First-principles data

DFT (PBEsol) predicts that La<sub>4</sub>Cd<sub>4</sub>SiGe<sub>3</sub> in C2 has a mean Cd-site bond distance (CN = 3) of 2.603 Å.